First-principles data

Ba2LaTaO6 (Amm2) | SevenNet-0 (machine-learned potential) | E_f -3.02 eV atom⁻¹
cubic perovskite potassium nickel trifluoride (Pm3̄m, #221), uniaxially strained by +1.2% along [110] | PET-OMat-S (machine-learned potential) | average volume per atom 13.5 Å³ per atom
cadmium sulphide (F4̄3m, #216), in the CdSe lattice | GW (G₀W₀@PBE) | computed direct band gap 1.360 eV [measured: unstrained CdS (zincblende, F-43m): band gap = 2.4 eV (300 K, direct)]
K2FeCoSe4 (C2), +1.2% biaxial strain in the (001) plane | MACE-MPA-0 (machine-learned potential) | average volume per atom 27.3 Å³ per atom
Pd₃NiGe₄ (Pm, #6), at 2.5 GPa | PBEsol | density of states N(E) averaged over approximately EF ± 0.2 eV 0.275 states/eV per atom
LuPtSn (P6̄2m, #189) | PBEsol | density of states N(E) averaged over approximately EF ± 0.2 eV 0.349 states/eV per atom
TiVMnFe (P4mm, #99) | PBEsol (remark: doubtful: the average over energy may be far from the value at the Fermi level itself, and can even change the other way) | density of states N(E) averaged over approximately EF ± 0.2 eV 0.292 states/eV per atom
alpha-cristobalite silicon dioxide, uniaxially strained by +1.2% along [100] | PBE0@PBE | computed electronic band gap 8.14 eV [measured: unstrained SiO2 (phase not stated): band gap = 8.6 eV]
SnGeS2Se2, sheet | rSCAN (remark: doubtful) | electron affinity (EA) 5.85 eV
PtAgCuAl (Pmmm, #47), uniaxially strained by -1% along [010] | EAM (force field) (remark: doubtful: it relaxed to a cell whose proportions differ from the given one's by over 8%) | energy relative to the unstrained structure 0.435 meV per atom | σ (uniaxial, tension positive) -0.950 GPa
TiVO₄ (Pnc2, #30) | r2SCAN (remark: doubtful: it includes the strain energy of another functional's geometry) | E_f -2.95 eV atom⁻¹
B₂NP (R3m, #160), (0001) plane strained biaxially by +1.5%, remaining dimensions unchanged | GFN1-xTB (tight binding) | computed direct band gap 1.035 eV
NbV (Cmmm, #65), strained +2.25% in shear between [100] and [001] | MACE-MPA-0 (machine-learned potential) | lowest Γ-point phonon frequency excluding acoustic modes (imaginary reported as negative) 165.8 cm^-1
WSSe (Cm, #8) | PBE+D3(BJ) | shortest S–neighbor distance in the first coordination shell 2.404 Å | maximum first-shell S–neighbour separation r_max 2.415 Å
ScSi₂TaO₈ (I4̄m2, #119), (110) plane strained biaxially by +1.5% | MACE-MPA-0 (machine-learned potential) | energy relative to the unstrained structure 4.964 meV per atom | mean in-plane stress σ∥ (positive = tensile) 4.856 GPa
InGa₃Al₂N₆ (R3, #146), (0001) plane strained biaxially by -3% | HSE06@PBE | computed electronic band gap 3.48 eV
Cs₂LiInCl₆ (P4/mmm, #123) | PBEsol | E_f -1.65 eV atom⁻¹
TiOF2 (P4/mmm), at 6 GPa | LDA | average volume per atom 13.1 Å³ per atom
GdFe₆Ga₂Al₄ (Immm, #71) | PBE+U | average volume per atom 14.2 Å³ per atom
VPtTe₄ (P2/m, #10) | PBE+D3(BJ) | shortest Te–neighbor distance in the first coordination shell 2.680 Å | maximum first-shell Te–neighbour separation r_max 2.743 Å
ScInN₂ (R3̄m, #166) | PBEsol | directional harmonic mean hole mass ⟨1/mh*⟩⁻¹ 0.396 m₀ | VRH shear modulus G 107.1 GPa | E_VRH 270.7 GPa | single-crystal elastic constant C11 377.2 GPa | single-crystal elastic constant C12 111.6 GPa
ScAlO3 (C2/m), -0.8% biaxial strain in the (001) plane | PBE | computed direct band gap 4.458 eV
CdMg₄S₃Se₂ (R3m, #160) | r²SCAN+D4 | average volume per atom 24.3 Å³ per atom
AgIn (C2/m, #12), (001) plane strained biaxially by -1.5% | r²SCAN+SOC | density of states N(E) averaged over approximately EF ± 0.2 eV 0.285 states/eV per atom | average vF 12.56 10⁵ m/s | mean in-plane stress σ∥ (positive = tensile) -1.555 GPa